compound & symmetry & case & method & remark & result \\
\hline
orthorhombic B$_{3}$P$_{2}$Sb & Imm2 & uniaxial strain ε = +2.4% along [100] & HSE & - & computed band gap 1.21 eV \\
CaSn2Br6 & R-3m & - & r²SCAN+rVV10 & - & electron effective mass 0.44 m0 \\
orthorhombic NiSr$_{2}$Si$_{3}$ & Pmm2 & - & HSE & without LO-TO splitting & ω$_{max}$(Γ) 444 cm⁻¹ \\
orthorhombic Ga$_{2}$In$_{2}$N$_{3}$As & Pmm2 & ε$_{biax}$ = +3.6% in the (010) plane & GGA-PBEsol & - & DOS within ~0.2 eV of E$_{F}$ 0.186 states/eV per atom; energy difference ΔE with respect to the unstrained lattice 25.04 meV/atom; direction-averaged in-plane stress σ$_{ip}$ (positive for tension) 5.971 GPa \\